First-principles data

[r2SCAN meta-GGA] Na2Cu(OH)4 [P21/c]: net magnetic moment = 0.00 μB per atom